Calculated properties

orthorhombic LaSn2Sb2 (Cmcm) was studied in r²SCAN+rVV10, where its theoretical density equals 6.97 g/cm3.

Within r²SCAN+U, tetragonal FeNbMoO6 (P4_2nm) is found to have a theoretical density of 5.51 g/cm3.

Within r2SCAN meta-GGA, CsYTe3O8 (R-3) is found to have a theoretical density of 5.37 g/cm3.

Within r²SCAN+U, monoclinic Sr2MnTaO6 (C2/m) is found to have a theoretical density of 6.73 g/cm3.

orthorhombic Sr2CaAlSi2 (Ibam) was studied in r2SCAN meta-GGA, where its theoretical density equals 2.90 g/cm3.

Within r2SCAN meta-GGA, MgFe2CoC (P4/mmm) is found to have a theoretical density of 5.93 g/cm3.

monoclinic BaUI6 (Cc) was studied in r²SCAN+rVV10, where its theoretical density equals 5.03 g/cm3.

Within r2SCAN meta-GGA, LuPt2Si2 (P4/nmm) (remark: elastically unstable) is found to have a theoretical density of 12.3 g/cm3.

Within r²SCAN+U, monoclinic CaCr2F10 (C2) is found to have a theoretical density of 2.89 g/cm3.

Within r2SCAN meta-GGA, orthorhombic Rh3Ga16 (Ccce) is found to have a theoretical density of 7.46 g/cm3.

hexagonal Ca2CoGa3 (P6_3/mmc) was studied in r2SCAN meta-GGA, where its theoretical density equals 5.15 g/cm3.

Mg30CoFeO32 (P4/mmm) was studied in r²SCAN+U, where its theoretical density equals 3.77 g/cm3.

Within r2SCAN meta-GGA, monoclinic LaAu3Ge (Cm) is found to have a theoretical density of 12.3 g/cm3.

face-centered cubic barium was studied in r2SCAN meta-GGA (remark: elastically unstable), where its theoretical density equals 3.40 g/cm3. As measured, Ba (Im-3m) has a density of 3.59 g/cm³.

Within r2SCAN meta-GGA, monoclinic ScMoO4F (C2/m) is found to have a theoretical density of 3.19 g/cm3.

tetragonal La2NiPt3Ga4 (P-4m2) was studied in r2SCAN meta-GGA (remark: elastically unstable), where its theoretical density equals 10.4 g/cm3.